DFT results

r2SCAN gives a complex of an O-site vacancy and S at the O position in baddeleyite-type HfO2 (charge 0, on the O site with 3 Hf at 2.04 to 2.14 Å, atom: O with 4 Hf at 2.09 to 2.25 Å, 3.1 Å from the defect) a ground-state q_Bader(O) of -1.35 e and a change in O Bader charge relative to the perfect crystal of 0.00 e.